DFT results

Q: What does HISS+SOC give for LaCuIn3 (Fmm2)?
A: The theoretical electronic band gap is 0.00 eV.

Task: estimate the DFT-PBEsol result for CrCo2GaC (P4/mmm).
Answer: cell volume per atom 10.5 Å³/atom

Task: estimate the WC result for SrZnP (C2/m) (remark: doubtful: it includes the strain energy of another functional's geometry).
Answer: heat of formation -0.77 eV atom⁻¹

Task: estimate the SOGGA result for LiBa2RuO6 (Fm-3m).
Answer: heat of formation -1.99 eV atom⁻¹